DFT results

With r2SCAN meta-GGA, we obtain for an O atom (bonded to 1 In, 1 Ga and 1 Zn; to 1 In, 2 Ga and 1 Zn without the defect; 2.70 Å from the defect) at interstitial H (charge -1; as H on metal; nearest metals Ga at 1.6 Å, Zn at 1.7 Å, In at 2.9 Å, Zn at 3.0 Å and Zn at 3.5 Å) in InGaZnO$_4$ in the amorphous state (remark: such values missed their lab check; a learned potential made the glass; usually not the lowest form at this charge; includes a lasting rearrangement of the glass) a ¹⁷O C_Q of 4.04 MHz and an asymmetry parameter of the nuclear quadrupole interaction of 0.61.
Calculations on gaseous RhBr (name: rhodium monobromide) with PBE0-D3(BJ)//ωB97X-D3(BJ) (remark: not checked against measurements) yield an EA (vertical) of 1.48 eV, an electron affinity E(optimized neutral) − E(optimized anion) of 1.55 eV and a vertical electron detachment energy of the anion of 1.55 eV.
With ωB97M-V//ωB97X-D3(BJ), we obtain for the gas-phase dissociation SnMe3(GeH3)⁺ → SnMe2(GeH3)⁺ + CH3 (remark: not checked against measurements) an energy change on dissociation at 0 K of 1.08 eV.
Calculations on the reaction HCl(g) → HCl(surface, split or whole) on AlN(10-10), with one NH2 on each top Al and one H on each top N, after adsorbing 1.1 HCl per nm² (0.93 nm² surface cell) with HSE06//r2SCAN+rVV10 (remark: not checked against measurements) yield an average reaction energy from zero to this coverage of -1.35 eV.